Calculated properties

r2SCAN gives K2BaZn3F12 (R-3m) a spin polarisation of current of -100 %.

r2SCAN gives Ce2AmO6 (P-3m1, #164) a spin polarisation of current of 100 %.

r²SCAN+U predicts that La2FeO5 (Pnma, #62) has a spin polarisation of current of 100 %.

r2SCAN predicts that Ba3Zn2NpO9 (P-3m1) has a spin polarisation of current of -100 %.

r²SCAN+rVV10 predicts that Rb3PaPu2Se6 (C2/m, #12) has a spin polarisation of current of 100 %.

r2SCAN predicts that LaAg2F6 (C2/m, #12) has a spin polarisation of current of -100 %.

r²SCAN+rVV10 predicts that RbMnThS3 (Cmcm, #63) has a spin polarisation of current of -100 %.

r²SCAN+U+rVV10 gives Cu5PuBr12 (C2/m, #12) a spin polarisation of current of 70 %.

r²SCAN+rVV10 predicts that Rb3PbPu3Se8 (R-3m) has a spin polarisation of current of 100 %.

r2SCAN gives KY2Ti2O5S2 (P4/mmm, #123) a spin polarisation of current of 100 %.

r²SCAN+rVV10 gives PbEu2S3 (P-3m1, #164) a spin polarisation of current of 100 %.

r²SCAN+rVV10 gives CsMnP2S7 (C2, #5) a spin polarisation of current of 100 %.

r²SCAN+U gives Cs3LiPu2Br9 (P-3m1) a spin polarisation of current of 100 %.

r2SCAN gives Ba4Al3TiO4(PO4)4F4 (P-1, #2) a spin polarisation of current of -100 %.

r2SCAN predicts that Na2Mn2VSe6 (C2/m, #12) has a spin polarisation of current of 100 %.

r2SCAN gives Ca5Pu3N8 (R-3m, #166) a spin polarisation of current of 100 %.

r²SCAN+U predicts that K4NaNp3O8 (R-3m, #166) has a spin polarisation of current of 100 %.

r2SCAN predicts that Ba4EuPd3O12 (C2/m, #12) has a spin polarisation of current of 99 %.

r²SCAN+rVV10 predicts that TlCoPaSe3 (Cmcm, #63) has a spin polarisation of current of -100 %.

r²SCAN+U gives CoRhAsO6 (P-31c, #163) a spin polarisation of current of -100 %.

r²SCAN+rVV10 gives HgPu(SO4)2 (C2/m, #12) a spin polarisation of current of 100 %.

r²SCAN+U gives Pu3O5N (C2/c, #15) a spin polarisation of current of 100 %.

r2SCAN gives RbK2(CO3)2 (R-3m, #166) a spin polarisation of current of -100 %.

r²SCAN+rVV10 predicts that PaHCl2 (P6_3/mmc, #194) has a spin polarisation of current of 100 %.

r2SCAN predicts that AmOCl (P4/nmm, #129) has a spin polarisation of current of 100 %.

r²SCAN+rVV10 predicts that K2CeU2S6 (C2/m, #12) has a spin polarisation of current of 100 %.

r²SCAN+rVV10 gives VMo3Se8 (P-6m2, #187) a spin polarisation of current of -39 %.

r²SCAN+U gives Sr4NiRuO8 (Cmmm, #65) a spin polarisation of current of 100 %.

r2SCAN gives Ag2ScF6 (Pnnm) a spin polarisation of current of -100 %.

r2SCAN gives Am2(CN2)3 (C2/m, #12) a spin polarisation of current of 100 %.

r²SCAN+U gives CoV2F9 (C2, #5) a spin polarisation of current of 100 %.

r²SCAN+U+rVV10 predicts that In4CrCl7 (C2/m, #12) has a spin polarisation of current of 72 %.